GaIn2P2As (Imm2, no. 44) | DFT-PBE | reciprocal of the direction-averaged inverse hole effective mass 0.077 m_0
NiCuPt4Fe2 (P4/mmm, no. 123), 1 + 1 superlattice | EAM (force field) (remark: not the ground state) | bulk modulus K 207 GPa